Calculated properties

PET-OMAD-S (machine-learned potential) gives PbBrI (space group F-43m) (at 4 GPa) a C11 of 80.07 GPa, a C12 of 35.71 GPa and a C44 of 0.00 GPa.
SevenNet-l3i5 (machine-learned potential) gives cubic GeTa (space group F-43m, #216) (remark: doubtful: the cell is unstable against strain in DFT) a C11 of 89.63 GPa, a C12 of 108.6 GPa and a C44 of -22.38 GPa.
MACE-MPA-0 (machine-learned potential) gives tetragonal dihafnium nitride (space group P42/mnm, #136) (remark: doubtful: the cell is unstable against strain in DFT) a C11 of 121.8 GPa, a C12 of 368.3 GPa, a C13 of 155.8 GPa, a C33 of 419.4 GPa and a C44 of 124.8 GPa.
CHGNet 0.3.0 (machine-learned potential) gives cubic tellurium (space group Pm-3m, #221) a C11 of 44.29 GPa, a C12 of 56.92 GPa and a C44 of 1.66 GPa.